With transition-state theory on optB88-vdW//r²SCAN+rVV10 (no better than guessing on published processes), we obtain for the initial uptake of tricarbonyl(trimethylenemethane)ruthenium after the inhibitor 3-hexyne (100 Pa; a full layer wherever it stays) on bare Ru(0001) vs. a-SiO₂ (4.1 OH/nm²) (precursor at 10 Pa) (remark: r2SCAN+rVV10 missed its lab check on sticking probabilities; first steps on ideal surfaces, not a film's selectivity; one patch of a glass that a learned potential made; the limits are for a further step that takes 1 s or no time; the reference surface relaxed to a lower form; the slab has a lower form; this approach missed its lab check on selectivity; uptake on Ru(0001) is rough) a lower limit of log10 r_uptake(Ru(0001)) − log10 r_uptake(SiO₂) at 250 °C of -14.1, a lower limit of log10 r_uptake(Ru(0001)) − log10 r_uptake(SiO₂) at 350 °C of -11.8, a log10(uptake rate on Ru(0001) / uptake rate on SiO₂) at 250 °C, upper limit of -11.8 and a log10(uptake rate on Ru(0001) / uptake rate on SiO₂) at 350 °C, upper limit of -7.8.